{"compound": "cubic Ga₄As₃N", "space_group": "P4̄3m", "method": "r2SCAN", "remark": "doubtful: it includes the strain energy of another functional's geometry", "ΔH_mix relative to GaAs (F4̄3m) and GaN (F4̄3m) [meV/atom]": 217.8}